- Ba3Ge2B6O16 (P-1): r2SCAN meta-GGA volumetric mass density 4.54 g cm⁻³, energy above the convex hull of competing phases -14 meV/atom, E$_{coh}$ per atom 6.26 eV/atom